Task: estimate the PET-OMAD-S (machine-learned potential) result for Hf3Ga2 [P4/mbm] (+3% isotropic strain within the (001) plane).
Answer: energy difference ΔE with respect to the unstrained lattice 12.44 meV atom⁻¹ and mean in-plane stress σ_∥ (positive = tensile) 2.223 GPa